First-principles data

With rSCAN, we obtain for the trigonal tellurium (101̄1) surface (9.5 Å film) (remark: doubtful: it includes the strain energy of another functional's geometry) a surface energy per unit area of 0.22 J m-2. Calculations on a P atom occupying a Ge lattice site in trigonal SnGe (P3̄m1, no. 164) (1 in 18) with GGA-PBE (remark: doubtful: it includes the strain energy of another functional's geometry) yield an energy of substitution of 0.45 eV. With r²SCAN, we obtain for orthorhombic MoWSi₄ (Cmmm, no. 65) a calculated bandgap of 0.00 eV. Calculations on rhombohedral AlLuGa₂O₆ (R3, no. 146) with GGA-PBE (remark: doubtful: it includes the strain energy of another functional's geometry) yield a formation energy of -2.51 eV/atom. Calculations on an atomically thin sheet of rhombohedral BiSbSe₃ (R3m, no. 160) (1 layer) with optB86b-vdW yield an E_vac − E_CBM of 5.11 eV. Calculations on the monoclinic Al₄PAs₃ (010) surface (Cm, no. 8) (7.9 Å film) with r²SCAN yield an E_vac − E_CBM of 3.73 eV. With r²SCAN, we obtain for orthorhombic WHfO₄ (Cmmm, no. 65) a V/N of 11.9 Å3/atom. Calculations on an I atom occupying a Te lattice site (site 1 of 4) in trigonal WNbSe₂Te₂ (P3m1, no. 156) (1 in 12) with PBE+D3(BJ) yield an energy of substitution of 0.48 eV. With HSE, we obtain for Al2AsP (P-4m2) a calculated maximum bandgap in the neighbourhood of the Fermi energy of 1.897 eV and a calculated gap between the highest occupied and lowest unoccupied levels of 1.897 eV. With PBEsol+D3(BJ), we obtain for tetragonal AlLaCaO₄ (I4mm, no. 107) (remark: doubtful: it includes the strain energy of another functional's geometry) a formation energy of -3.41 eV/atom. Calculations on the monoclinic cobalt monogermanide (100) surface (C2/m, no. 12) (11.6 Å film) with GGA-PBE yield an electronic density of states near the Fermi level (within about 0.2 eV) of 0.750 states/eV per atom. With GGA-PBEsol, we obtain for a Si atom occupying a P lattice site (next to 4 Nb and 2 Ta) in orthorhombic NbTaP₂ (Imm2, no. 44) (1 in 18) an energy of substitution of 1.55 eV. With GLLB-SC, we obtain for an atomically thin sheet of 1T-hafnium diselenide (P3̄m1, no. 164) (1 layer) a calculated bandgap of 1.23 eV. Measurements on HfSe2 (P-3m1) find a band gap of 1.13 eV (n-type). With PBEsol0, we obtain for neutral antisite I on the Cl sublattice in rhombohedral Cs₂ClI (R3̄m, no. 166) (28-atom cell) a calculated maximum bandgap in the neighbourhood of the Fermi energy of 5.906 eV and a calculated gap between the highest occupied and lowest unoccupied levels of 5.906 eV. Calculations on the monoclinic PbHgBa (001) surface (C2/m, no. 12) (18.3 Å film) with GGA-PBE (remark: doubtful: it includes the strain energy of another functional's geometry) yield a surface energy per unit area of 0.41 J m-2. Calculations on a Se atom occupying an As lattice site (site 2 of 3) in monoclinic AlGa₄P₂As₃ (Cm, no. 8) (1 in 9) with SevenNet-l3i5 (machine-learned potential) yield an energy of substitution of -0.33 eV.